DFT results

* otherwise H-passivated (110) surface of Si, band of the umbrella of SiH3 bonded to Si (one mode per cell) at the reacting site after the step SiH3Cl(g) → SiH3* + Cl* (at two bonded surface atoms (bare Si and bare Si)), computational cell 1.3 nm² in area: rev-vdW-DF2 (remark: not checked against measurements; the product may have lower forms) infrared band strength per cell for out-of-plane polarisation 87 km/mol